{"formula": "Al_2/H:Si(100)-(2×1), each dimer atom singly H-capped", "case": "minimum-energy geometry found, adsorbate–surface reaction allowed", "xc": "rev-vdW-DF2", "remark": "the same calculation in r2SCAN+rVV10 missed its lab check; it reacts with the surface, and a lower structure may well be missing", "binding energy per atom against isolated adatoms (positive if bound) [eV]": 0.72, "energy per atom relative to the bulk metal [eV]": 1.43, "binding energy per atom against free atoms (positive if bound) [eV]": 1.92}
{"formula": "Ag_5 on α-cristobalite SiO2(101) with 4.9 F/nm²", "case": "most stable cluster geometry obtained, surface reaction not included", "xc": "rev-vdW-DF2", "remark": "the same calculation in r2SCAN+rVV10 missed its lab check; the program warned about an electronic state", "binding energy per atom against isolated adatoms (positive if bound) [eV]": 1.22, "energy to detach one atom as an isolated adatom [eV]": 1.56, "energy per atom relative to the bulk metal [eV]": 1.40, "binding energy per atom against free atoms (positive if bound) [eV]": 1.37, "energy to split into adsorbed clusters of 3 and 2 atoms [eV]": 1.77}
{"formula": "a 6-atom Ti cluster on TiN(111), with a full layer of O in the places of the next N", "case": "lowest form found, unreacted with the surface", "xc": "r2SCAN+rVV10", "remark": "this method missed its lab check; its magnetic state differs between methods; an idealized termination", "binding energy per atom against isolated adatoms (positive if bound) [eV]": -0.81, "energy per atom relative to the bulk metal [eV]": 0.43, "binding energy per atom against free atoms (positive if bound) [eV]": 4.44, "energy to split into adsorbed clusters of 3 and 3 atoms [eV]": -1.18}